[rev-vdW-DF2//r²SCAN+rVV10] α-cristobalite SiO₂(101) surface with 4.9 NH₂ groups per nm², etch step (*O)3Si(OH) + H2O(g) + H2O(g) → (*O)2Si(OH)2 + *OH + H2O(g) (H2O breaking the Si-O back bond, with a second H2O as the proton's relay), supercell cross-section 1.63 nm² (remark: r2SCAN+rVV10 missed its lab check on barriers; a lower path may exist; the surface is metastable, as it has a lower form): activation barrier (from the adsorbed state) = 1.58 eV, transition-state energy (relative to the separated reactants) = 0.49 eV, reverse barrier (from the adsorbed products) = 0.28 eV